DFT results

Ca3 Ge4 Pt2 Rh2 in #12, tin dopant on a germanium site (3-fold site), sublattice concentration 1/12 by AM05 (remark: doubtful: it includes the strain energy of another functional's geometry) → substitutional energy 0.51 eV
BaSrS2O8 in P-3m1, Cl substituting for O (1-fold site), 1 in 24 by r²SCAN → substitutional energy 2.70 eV
Au1 Ba2 Sb1 in #123, lanthanum dopant on a barium site, sublattice concentration 1/16 by PBEsol → substitutional energy -0.17 eV
Cd2HgS2Se in Imm2, P substituting for Se, 1 in 5 by MACE-MPA-0 (machine-learned potential) → substitutional energy 1.08 eV
Hf1 In1 Pd1 in #157, tin dopant on an indium site, sublattice concentration 1/9 by r2SCAN+SOC (remark: doubtful: it includes the strain energy of another functional's geometry) → substitutional energy 0.01 eV
Hf2 N4 V1 Zr1 in #160, titanium dopant on a hafnium site (site 2 of 2), sublattice concentration 1/8 by PBEsol (remark: doubtful: the cells may differ in a second way, such as a distortion that only some of them made, so their differences needn't come from the stated change) → substitutional energy -0.33 eV
Ga3 Ge1 Sr4 in #25, calcium dopant on a strontium site (next to 5 Ga and 2 Ge), sublattice concentration 1/16 by PBEsol → substitutional energy -0.05 eV
Sr3CaAl8 in R3m, K substituting for Sr (next to 12 Al, 3 Ca and 1 Sr), 1 in 12 by HSE06 (remark: doubtful) → substitutional energy 1.40 eV
Zr2PtPdCu2In2 in P-4m2, Ni substituting for Cu (site 1 of 2), 1 in 8 by HSE06 → substitutional energy 0.05 eV
Nb1 S8 Ta2 W1 in #25, arsenic dopant on a sulfur site (site 4 of 4), sublattice concentration 1/32 by rVV10 → substitutional energy 2.35 eV
Nb₂AlC MAX phase, magnesium dopant on an aluminum site, sublattice concentration 1/8 by PBEsol → substitutional energy 1.06 eV
A15 Ta₃Au in #223, lead dopant on a tantalum site, sublattice concentration 1/24 by TM (remark: doubtful: it includes the strain energy of another functional's geometry) → substitutional energy 1.32 eV
Ni9 Sb2 Ta1 in #123, niobium dopant on a tantalum site, sublattice concentration 1/4 by PBEsol → substitutional energy 0.29 eV
Pb5 S1 Se4 in #87, germanium dopant on a lead site (next to 2 S and 4 Se), sublattice concentration 1/15 by BEEF-vdW (remark: doubtful: it includes the strain energy of another functional's geometry) → substitutional energy 0.88 eV
Cu1 Ni1 Sn4 in #123, indium dopant on a tin site, sublattice concentration 1/16 by r²SCAN → substitutional energy -0.33 eV
Ag1 Ba1 F1 Te1 in #129, lithium dopant on a silver site, sublattice concentration 1/8 by PBEsol → substitutional energy -1.52 eV